Calculated properties

Within RPBE, Os(0001) (T = 90 °C, p = 10000 Pa) (remark: counted from water less hydrogen) is found to have an energy of adsorbed oxygen of -0.02 eV.